an N vacancy near the interface of Si3N4 on polar Al0.25Ga0.75N surfaces (3.9 Å into the Al0.25Ga0.75N from interface 1, the metal face, (0001), of Al0.25Ga0.75N against Si3N4) was studied in TASK (remark: one site in one model; a metastable level in HSE06; the same calculation in HSE06 missed its lab check), where its transition level above valence band of Al0.25Ga0.75N (+3/+2) equals 0.19 eV and its transition level above valence band of Al0.25Ga0.75N (+2/+1) equals 0.02 eV.